compound, space group, case, functional, remark, surface energy [J/m²]
ZrVW, #74, (103) surface plane, r2SCAN, -, 2.53
Sr3CaTi4O12, #6, (12-1) surface plane, r2SCAN, -, 1.27
Be2PN3, #36, (100) surface plane, r2SCAN, -, 1.66
Cu2MgSnTe4, #121, (112) surface plane, r2SCAN+rVV10, may be polar, 0.49
BaSiF6, #216, (210) surface plane, r2SCAN, -, 0.40
GaAlSe3, Cc, (100) surface, r2SCAN, may be polar, 0.46
Tl3HgBr5, #140, (112) surface plane, r2SCAN, -, 0.13
Y2Mn2O7, #227, (111) surface plane, r2SCAN+U+rVV10, may be polar, 1.68
BaSrBiSbO6, #146, (10-11) surface plane, r2SCAN, perhaps lowered by a distortion, 0.79
Ba3SeO6, #148, (11-20) surface plane, r2SCAN, -, 0.62
Ti4InN, #12, (201) surface plane, r2SCAN, -, 1.90
TiNi15Si24, #156, "(0001) surface plane, without spin polarization", r2SCAN, -, 1.51